Simulation summary

Mg3SeS2 [Immm] / r2SCAN+rVV10 / net spin moment 0.00 μB per atom
PtCu24Sr7O32 [Cmm2] / r2SCAN+U / net spin moment 0.00 μB per atom